DFT results

PBE0-D3(BJ)//ωB97X-D3(BJ) run on gas-phase dissociative ionization e⁻ + (SiMe2O)3 → C6H17O3Si3 (SMILES [CH2][Si]1(C)O[Si](C)(C)O[Si](C)(C)O1) + H⁺ + 2 e⁻, parent molecule: hexamethylcyclotrisiloxane (remark: not checked against measurements) finished: thermochemical threshold energy at 0 K = 17.85 eV
HSE06 on r²SCAN geometries run on amorphous 5:1:3 indium-gallium-zinc oxide, O atom (bonded to 3 In; 3.97 Å from the defect) at interstitial H (charge +1; as a hydroxyl; nearest metals Zn at 2.4 Å, In at 2.6 Å, Ga at 2.6 Å, In at 2.8 Å and In at 3.1 Å) (remark: such values missed their lab check; a learned potential made the glass) finished: quadrupole coupling C_Q of ¹⁷O = 5.20 MHz
r2SCAN run on diamond-structure Ge (Fd-3m) in which Al replaces 0.463% of the atoms (N_Al = 2.0×10²⁰ cm⁻³), periodic array of neutral dopants, at the undoped r2SCAN lattice, conduction band edge taken at L (remark: not checked against measurements) finished: change from spin-orbit coupling in the Fermi level's depth in the band (undoped host with as many holes in rigid bands) = 0.084 eV
optB88-vdW//r²SCAN+rVV10 run on bare TiN(100) slab, reaction EtOH → C2H5O* + H* (by C-H scission, with the H going to the surface's N; EtOH = ethanol), 1.16 nm² of surface per supercell (remark: not checked against measurements) finished: reaction energy (from the separated reactants to the adsorbed products) = 0.28 eV
r²SCAN+rVV10 run on Mo(110) with 5.4 Cl per nm² on its terrace, etch step *MoOCl + *Cl → MoOCl2(g) (the Mo is an adatom, and takes Cl from the terrace), 1.12 nm² cell (remark: not checked against measurements; the open-shell product is less sure) finished: overall barrier (largest rise from any state to a later one, desorption included) = 4.93 eV
PBEsol run on a 6-atom Ti cluster on bare cubic TaN(100), distorted, lowest form found, unreacted with the surface (remark: the same calculation in r2SCAN+rVV10 missed its lab check; a larger cell may hold a lower, longer shape; rests on an intact structure that is metastable against reacting with the surface; a soft, vacancy-free slab, unlike the real crystal) finished: binding energy per atom against isolated adatoms (positive if bound) = 1.23 eV, energy to detach one atom as an isolated adatom = 1.81 eV, energy per atom relative to the bulk metal = 0.33 eV, binding energy per atom against free atoms (positive if bound) = 5.49 eV, energy to split into adsorbed clusters of 4 and 2 atoms = 1.60 eV, energy to split into adsorbed clusters of 3 and 3 atoms = 2.63 eV
r²SCAN-D4//ωB97X-D3(BJ) run on removal of one chlorine atom from an isolated MoSCl₂ molecule to leave MoSCl (remark: not checked against measurements) finished: bond dissociation energy at 0 K = 4.22 eV
r2SCAN run on monoclinic zirconia, nickel interstitial migration, path: the lowest for long-range travel within one plane, charge 0 (remark: not checked against measurements) finished: migration barrier at a hydrostatic volume change of -1.5% = 1.814 eV, migration barrier at a hydrostatic volume change of +1.5% = 1.562 eV, migration barrier at -2% biaxial strain in the (001) plane = 1.853 eV, migration barrier at +2% biaxial strain in the (001) plane = 1.492 eV, migration barrier at -1% strain under uniaxial stress along [100] = 1.758 eV, migration barrier at +1% strain under uniaxial stress along [100] = 1.627 eV